First-principles data

Formula & Space group & Case & Functional & Remark & Result \\
\hline
CoH(PF3)4(a) → CoH(PF3)3(a) + PF3(a) at the Si-terminated CoSi2(111) surface & - & - & rev-vdW-DF2 & this method missed its lab check & intrinsic activation energy of the surface step, from the adsorbed reactant 1.64 eV; transition-state energy relative to the gas-phase reactant 1.09 eV \\
polar orthorhombic (Pca21) HfO2 & - & (111) film at -2% biaxial strain, uniform polarization reversal with oxygen crossing the cation planes, through Pbcm & HSE06 on r2SCAN+rVV10 geometries & - & computed bandgap energy (at the transition state) 5.98 eV \\
amorphous Si3N4 with 4.3×10¹⁴ cm⁻² NH2 and 4.3×10¹⁴ cm⁻² NH & - & reaction Mo(cht)(CO)3 → Mo(cht)(CO)2* + CO (Mo(cht)(CO)3 = tricarbonyl(cycloheptatriene)molybdenum) at a full inhibitor layer of acetic acid (bound by AcOH + NH2* → C2H3O2* + NH3; 4.3 per nm²), less one molecule per cell,, 1.16 nm² surface unit cell, gas-phase pressure of 10 Pa & transition-state theory on r2SCAN+rVV10 & not checked against measurements; its edge-sharing tetrahedra may be unusually reactive; one patch of a glass that a learned potential made; the slab has a lower form; with estimated vibrations & log10 of the frequency factor for reaction of the adsorbed molecule in s⁻¹ at 250 °C 12.6; log10 of the forward rate constant from the adsorbed state (s⁻¹) at 250 °C -3.4 \\
Si2Cl6 adsorbed on the Si-terminated (10-11) surface of hexagonal MoSi2 & - & - & optB88-vdW//rev-vdW-DF2 & the same calculation in rev-vdW-DF2 missed its lab check & adsorption energy (negative values indicate binding) -0.72 eV; formation energy taking HCl(g), SiH4(g) and H2(g) as reference states -5.63 eV \\
Si(100)-(2×1), with one Cl on each dimer atom & - & etch step (*Si)2(*SiCl)Si• + C2F6(g) → (*Si)2(*SiCl)SiF + CF3(CF2)(g) (the dangling bond taking F from C2F6), 1.18 nm² cell & r2SCAN+rVV10 & - & silicon-fluorine distance in the transition-state geometry, for the bond that forms 1.99 angstrom; r(F-C) at the TS, bond broken 1.70 angstrom; lower bound on the imaginary frequency of the first-order saddle point 679 1/cm \\
rhodium aluminide & Pm-3m & Ti(Al) defect & PBEsol & not checked against measurements & ΔEf relative to the most stable Ti site (Rh-rich limit set by E_f = 0 for a native defect) 0.00 eV; ΔEf relative to the most stable Ti site (Al-rich limit set by E_f = 0 for a native defect) 0.00 eV; defect formation energy relative to the lowest-energy Ti site, with chemical potentials halfway between their extremes 0.00 eV \\
α-Al2O3 & R-3c & Ir on Al's site, net spin 0 μB at charge 0 and 1 μB at charge -1 & r²SCAN & the carrier changes its orbital on the way; from an extrapolated curve; such barriers missed their lab check, and real ones can be far lower & ΔEb for electron capture, q = 0 (classical, from potential energy curves along the configuration coordinate) 0.01 eV \\
nickel monoaluminide & Pm-3m & suspended 1.29 nm diameter [100]-oriented nanowire, wire stoichiometry Al16Ni16, 32 atoms in the 1D unit cell & r²SCAN & - & fraction of bulk bonds broken in the ideal cut (bond cutoff 2.97 Å) 19 %; undercoordinated atom fraction (as cut, before relaxation) 62 % \\
gaseous Sc(tfac)3 & - & tfac: trifluoroacetylacetonato & PBE0-D3(BJ) & - & permanent dipole moment 3.70 D; E_HOMO -7.38 eV; computed frontier orbital energy gap 4.92 eV; zero point energy 709.3 kJ/mol; standard-state entropy at 298 K 858 J/(mol K); harmonic wavenumber of the strongest infrared band 1678 1/cm \\
single V atom on freestanding pristine monolayer GaS & - & - & r2SCAN+rVV10 & not checked against measurements; assumes that the spin changes freely & through-plane migration barrier across the sheet from the deepest site 1.55 eV \\
beta-gallium oxide & - & B(Ga) defect, 4i Wyckoff site, 4 O neighbours, mean distance 1.85 Å, chemical potentials set to the elemental phases & r2SCAN with HSE06 band edges & not checked against measurements & ΔHf (EF = E_VBM + Eg/2) -0.22 eV; favored charge state for the Fermi level at the gap center 0.00 e \\
the reaction CHC(O)CHCO* → OCCHCO* + CH* on Co(0001) & - & - & RPBE//rev-vdW-DF2 & not checked against measurements & reaction energy with each species adsorbed separately -0.40 eV \\
V_Hf defect in a suspended 1T-HfSe2 monolayer & - & - & r2SCAN+rVV10 + spin-orbit coupling & such values missed their lab check & E(2-/0) - E_VBM 0.52 eV; E_CBM - E(2-/0) 0.27 eV; vacuum-referenced (0/-2) charge transition level -5.20 eV \\
gas-phase reaction Ru2F10 → 2 RuF5 & - & - & RPBE//PBE0-D3(BJ) & not checked against measurements; a ground state's spin is unsure & enthalpy of dissociation at 298 K 111.1 kJ/mol \\
In-Ga-O in the amorphous phase (In:Ga at. ratio 2:1) & - & 24 Ga atoms, pristine structure from quench run 1 & r²SCAN & not checked against measurements; a learned potential made the glass & standard deviation of per-atom Ga 1s binding-energy shifts in the initial-state approximation 0.18 eV; minimum initial-state Ga 1s binding energy shift relative to the mean -0.34 eV; most positive initial-state Ga 1s chemical shift from the average binding energy of these gallium atoms 0.32 eV \\
the gas-phase reaction VO(NMe2)3 → V(O)H(NMe2)2 + MeN=CH2 & - & - & PBE0-D3(BJ) & not checked against measurements & ΔH_298K for the reaction 184.2 kJ/mol; reaction entropy change at 298 K, 1 bar 176 J/(mol K) \\
NH3 adsorbed on a (0001) ruthenium surface already carrying 1.3 ethylcyclopentadienyl ligands per square nanometer & - & A = 1.59 nm² & r2SCAN+rVV10//rev-vdW-DF2 & the same calculation in rev-vdW-DF2 missed its lab check on clean surfaces; the clean surface's cell may differ in width & E_ads − E_ads(clean surface), positive if weaker 0.21 eV \\
clean Si0.75Ge0.25(001)-2×1 & - & band of the antisymmetric Ge-H stretch of GeH3 bonded to Si (one mode per cell) at the reacting site after the step GeH4(g) → GeH3* + H* (at the two atoms of one dimer (bare Si and bare Si)), simulation cell of 2.4 nm² & PBEsol & the product may have lower forms & ν̃_harm 2091 1/cm \\
(-111) surface of monoclinic ZrO2, bare at first, after ligand exchange of 1.5 O per nm² at a ratio of 2 F per O & - & reaction O(surface) + F2(g) → 2 F(surface) + 1/2 O2(g), cell area 1.33 nm² & HSE06//r2SCAN+rVV10 & not checked against measurements & ΔEr averaged over coverage from 0 to this value -5.42 eV \\
gaseous TiCl(OH)2⁻ & - & anion of: chlorodihydroxotitanium & ωB97M-V//ωB97X-D3(BJ) & a ground state's spin is unsure & 2S+1 (ground state) 3 \\
clean Cu(111) surface & - & hexamethyldisilazane adsorbed, 0.88 nm² surface unit cell, gas-phase pressure of 10 Pa & transition-state theory on r2SCAN+rVV10 & crowded by its periodic images & log10 of the fractional coverage of physisorbed or chemisorbed intact molecules in equilibrium with the gas at 250 °C, not counting reactions -4.6 \\
In2O3 in the amorphous phase & - & O atom (bonded to 4 In at 2.05 to 2.34 Å), pristine structure from quench run 1 & r2SCAN with semicore states & such values missed their lab check; a learned potential made the glass; the sign means little, as η is near 1 & electric quadrupole coupling constant C_Q of the O-17 nucleus -3.17 MHz \\
one iridium atom on free-standing monolayer 1H-TaS2 with oxygen in place of one sulfur of the upper face & - & - & rev-vdW-DF2 & the same calculation in r2SCAN+rVV10 missed its lab check & adsorption energy at the most stable site, relative to the isolated atom (positive = bound) 6.96 eV; transition-state energy for penetration relative to the free atom -3.70 eV; ΔE at the most stable site vs. bulk Ir 0.76 eV; energy relative to bulk Ir at the transition state for passing through 4.01 eV; relative energy of the deepest site (zero: adatom on pristine sheet) -1.27 eV; energy relative to an adatom on the pristine sheet at the transition state for passing through 1.99 eV \\
amorphous SiO2 surface with an OH density of 4.1 nm⁻² & - & bis(tert-butylimido)bis(dimethylamido)molybdenum adsorbed on a full inhibitor layer of butylphosphonic acid (bound by BuPO3H2 + OH* → PC4H10O3* + H2O; 3.4 per nm²), less one molecule per cell,, supercell area of 1.45 nm² & optB88-vdW//r2SCAN+rVV10 & not checked against measurements; one patch of a glass that a learned potential made; the slab has a lower form & non-dissociative adsorption energy (negative if bound) -1.58 eV \\
Ni5Al3 & Cmmm & r2SCAN structure, axes c < a < b & r2SCAN + Boltzmann transport with a constant mean free path & this method missed its lab check & ordinary RH at 295 K (H ∥ a, low-field limit, negative if electron-like) -2.88 ×10⁻¹⁰ m³/C; weak-field ordinary Hall coefficient at 295 K with the magnetic field along the b axis -3.66 ×10⁻¹⁰ m³/C; ordinary weak-field Hall coefficient at 295 K with the field along the c axis (negative for electron-like carriers) -2.40 ×10⁻¹⁰ m³/C; ordinary ⟨RH⟩ (295 K, B → 0, orientation average) -2.98 ×10⁻¹⁰ m³/C \\
decomposition of surface-bound CH3CH2CH2 to surface-bound CH3CH2CH and hydrogen adatom on Ni(111) & - & - & harmonic transition-state theory on RPBE//rev-vdW-DF2 & - & log₁₀ of the forward rate constant kf (s⁻¹) at 200 °C 10.0; log₁₀ of the forward rate constant kf (s⁻¹) at 300 °C 10.6; log₁₀ of the forward rate constant kf (s⁻¹) at 400 °C 11.0; log10(k_rev/s⁻¹) at 300 °C, per site at unit coverages 7.1 \\
calcium monosilicide & Cmcm & 0.2 atomic percent excess silicon & r2SCAN + transition-state theory with r2SCAN vibrations & this method missed its lab check on diffusion in compounds; a lower path may exist; uses lower magnetic states in which it wasn't relaxed & Ea of the net-transport (non-tracer) diffusivity of Ca along a at 300 °C 1.00 eV; log₁₀ of the a-axis Ca diffusivity for net mass transport (not the tracer diffusivity) in cm²/s at 100 °C -19.3; log₁₀ of the a-axis Ca diffusivity for net mass transport (not the tracer diffusivity) in cm²/s at 300 °C -14.5; log₁₀ of the a-axis Ca diffusivity for net mass transport (not the tracer diffusivity) in cm²/s at 400 °C -13.2; pre-exponential factor of the net-transport (not tracer) diffusion coefficient of Ca along a 2e-06 cm²/s; activation volume of the non-tracer, net-transport diffusivity of Ca in the [100] direction 1.07 atomic volumes \\
InP (F-43m) with Ge on 3.12% of the P sites (6.1×10²⁰ cm⁻³) & - & periodic array of neutral dopants, at the undoped r2SCAN+rVV10 lattice, no spin-orbit coupling & HSE06 on r2SCAN geometries & not checked against measurements & Fermi energy measured down from the top of the valence band in the dopant-free host with as many holes and a uniform neutralizing background 0.185 eV \\
gaseous MoH2F2 & - & name: difluorodihydridomolybdenum & ωB97M-V//ωB97X-D3(BJ) & a ground state's spin is unsure & contribution of molybdenum 4d atomic orbitals to the molecular orbital that loses an electron on vertical ionization 79 %; contribution of fluorine 2p atomic orbitals to the molecular orbital that loses an electron on vertical ionization 18 %; r_rms (ionized orbital, vertical ionization) 1.2 angstrom \\
wz-Al0.67Sc0.33N with a cation-site B concentration of 16.7% & - & (0001) film, +2% epitaxial strain, one Al24Sc16B8N48 SQS supercell & r2SCAN+rVV10 & - & average AIM (Bader) charge of Al 2.49 e; average AIM (Bader) charge of Sc 1.90 e; average AIM (Bader) charge of B 2.25 e; average AIM (Bader) charge of N -2.26 e \\
gas-phase dissociation InMe(vinyl) → InMe + C2H3 & - & - & ωB97M-V//ωB97X-D3(BJ) & not checked against measurements & bond dissociation energy (BDE) at 0 K 1.46 eV \\
amorphous In-Ga-Zn oxide (In:Ga:Zn = 1:1:2) & - & Zn atom (neighbours O at 1.88, 1.90 and 1.99 Å; nearest metal Zn at 2.75 Å; 2.03 Å from the defect) at an O vacancy (charge +1; the missing O was bonded to 2 In and 2 Zn; nearest metals In at 2.0 Å, Zn at 2.0 Å, In at 2.5 Å, Zn at 2.6 Å and Zn at 3.5 Å) & r²SCAN & not checked against measurements; a learned potential made the glass; the isotropic part lacks core polarization; this form is never the stable one in HSE06 & ⁶⁷Zn Fermi contact coupling constant -14.3 MHz; ⁶⁷Zn hyperfine principal value (smallest in magnitude) -5.6 MHz; principal ⁶⁷Zn hyperfine coupling constant of intermediate magnitude -15.9 MHz; zinc-67 principal hyperfine parameter A of largest magnitude -21.5 MHz \\